First-principles data

Task: estimate the MS1 result for a (010)-oriented surface of Sr6N2OF3 (No. 12) (11.1 Å thick) (remark: doubtful: it includes the strain energy of another functional's geometry).
Answer: surface formation energy 0.60 J/m²

Q: What does r2SCAN give for a (101)-oriented surface of Mg3PtPd2 (No. 123) (11.5 Å thick)?
A: The mean nearest-neighbour (NN) spacing is 2.675 Å, the extent of the slab's atomic coordinates along the surface normal is 10.55 Å and the shortest interatomic contact is 2.608 Å.

Q: What does HSEsol give for La6SnBi (No. 123)?
A: The N(E) within ~0.4 eV of E_F is 1.031 states/eV per atom.

Task: estimate the MACE-MPA-0 (machine-learned potential) result for the Ni_Al⁰ defect (site 3 of 3) in Y2NiAl8 (No. 123) (33-atom supercell, elemental reference states).
Answer: E_form 0.39 eV

Task: estimate the HSE06 result for a (001) slab of Pt2NiCu3 (ca. 11 Å thick, in the ordered crystal's own setting, outermost Cu sites occupied by Co) (remark: doubtful).
Answer: vacuum work function 4.94 eV

Q: What does rVV10 give for a freestanding sheet of LiCN4H2O (No. 2) (1-layer) (remark: doubtful)?
A: The electron effective mass m* is 5.33 m₀.

Q: What does v2-sregTM give for the Ge_Au⁰ defect (next to 6 Sb) in Au4GeSb3 (No. 221) (supercell size: 32 atoms) (remark: doubtful)?
A: The N(E) within ~0.4 eV of E_F is 0.478 states/eV per atom.

Q: What does r2SCAN give for the Ba_Sr defect in Sr2CaZn3Sn4 (No. 21) (site fraction 1/6)?
A: The lattice parameter along the a axis is 6.693 Å, the lattice parameter b is 6.700 Å, the cell parameter along the c axis is 12.02 Å, the mean distance between the dopant and its 16 nearest neighbours is 3.728 Å and the lattice volume change on a per-atom basis is 0.843 %.